Calculated properties

formula & space group & case & measured & method & remark & result \\
\hline
orthorhombic ordered Sn₀.₁₂₅Si₀.₈₇₅ & Pmm2 & at 1 GPa & - & PBEsol & without LO-TO splitting & highest Γ-point phonon frequency 502 cm-1 \\
rhombohedral Ga₂O₃ & R-3 & - & Ga2O3 (β, C2/m): smallest direct gap 4.9 eV (ARPES) & DD-r2SCANH & - & computed minimum direct band gap 6.168 eV \\
monoclinic PbZn₃TeSe₃ & Pm & - & - & HISS & - & CBM effective mass 0.32 m_e \\
trigonal In₂Al₄N₅P & P3m1 & same cell size and shape as Ga₂Al₄N₅P & - & PBEsol & - & average DOS within approximately ±0.4 eV of the Fermi level 0.062 states/eV per atom \\
tetragonal Ga₂Te₅ & I4/m & - & - & r2SCAN & - & lowest zone-center optical phonon frequency (negative if imaginary) 64.29 cm-1; direction-averaged lattice contribution to the thermal conductivity at 300 K 2.898 W/(m·K); phonon thermal conductivity perpendicular to the c-axis at 300 K 2.233 W/(m·K); lattice thermal conductivity in the c direction at 300 K 4.228 W/(m·K); κl,avg (300 K, no isotope scattering) 2.948 W/(m·K) \\
tetragonal BaRu₂P₂ & I4/mmm & - & - & PBEsol & - & calculated density 6.927 g/cm³; mean NN distance 2.522 Å; cell parameter a 4.015 Å; c lattice constant 11.94 Å; average of the 4 shortest interatomic distances from the Ru site 2.305 Å \\
ZnNi2Cu3 & P6/mmm & - & - & PBEsol & without LO-TO splitting & highest Γ-point phonon frequency 407 cm-1 \\
tetragonal BaIn₂AgZn & I4mm & - & - & PBEsol & - & lowest zone-center optical phonon frequency (negative if imaginary) 72.38 cm-1 \\
tetragonal HfNI & P4/nmm & - & - & B3PW91 & - & computed minimum direct band gap 3.619 eV \\
rhombohedral CaSb₂SnO₆ & R3 & [1-100], [0001] shear strain component = +2.25% & - & PBEsol & - & computed band gap 3.07 eV \\
orthorhombic NbGe₂ & Fddd & - & - & PBEsol & - & average DOS within approximately ±0.2 eV of the Fermi level 0.438 states/eV per atom; Hill shear modulus 94.71 GPa; Hill-averaged Young's modulus 235.7 GPa; polarization-averaged intraband plasma energy 3.988 eV; product of resistivity and electron mean free path, averaged over directions 15.87 10⁻¹⁶ Ω m²; VRH Poisson's ratio 0.244 \\
monoclinic MgV₂O₆ & C2/m & uniaxial strain ∥ [100]: -3.6% & - & PBEsol & doubtful: a label or description may not fit the structure that was computed & longest Mg–neighbour distance in the first coordination sphere 2.193 Å; avg. transverse strain εT 0.086 % \\